Q: What does r²SCAN, of the electrons alone, at long wavelengths give for NaLiSO4 [I-4]?
A: The n is 1.497 and the refractive index anisotropy (Δn) is 0.005.
Experiment gives NaLiSO4 (trigonal 3m, P31c) a refractive index of 1.495 (along c).

Task: estimate the r²SCAN+rVV10 result for K4Li3Be3(BF4)F12 [P-43n].
Answer: energy above the convex hull of competing phases 28 meV atom⁻¹